Computed values

Calculations on the (010) surface of Ag3Cu4 [Cm] (6.9 Å film) with r2SCAN yield a density of states within about 0.2 eV of the Fermi energy of 0.300 states/eV per atom.
Calculations on a sheet of SiTe [P-3m1] (1 layer) with HSE06 yield a density of states within about 0.2 eV of the Fermi energy of 0.080 states/eV per atom.
Calculations on the (101) Sc5Si3 surface [I4/mcm, no. 140] (11.9 Å thick layer) with rev-vdW-DF2 yield a density of states within about 0.2 eV of the Fermi energy of 1.112 states/eV per atom.
With HSE06+D3(BJ), we obtain for a 2D form of Zr2VTe6 [C2/m, no. 12] (1-layer-thick film) a density of states within about 0.2 eV of the Fermi energy of 0.157 states/eV per atom, a DOS spin polarization near EF of 6.05 % and a maximum atom-resolved spin moment of 2.048 Bohr magnetons.
Calculations on HfMn2P2 [I4/mmm, no. 139] with HSE06 yield a density of states within about 0.2 eV of the Fermi energy of 0.439 states/eV per atom.
Calculations on the (10-11) ZrCr6Ge6 surface [P6/mmm, no. 191] (3.8 Å thick layer) with PBEsol yield a density of states within about 0.2 eV of the Fermi energy of 0.517 states/eV per atom.
Calculations on SrAu2In [P63/mmc, no. 194] with r2SCAN yield a density of states within about 0.2 eV of the Fermi energy of 0.439 states/eV per atom.
With vdW-DF-cx, we obtain for the (001) NbNiSi surface [Pnma, no. 62] (10.5 Å thick layer) a density of states within about 0.2 eV of the Fermi energy of 0.795 states/eV per atom.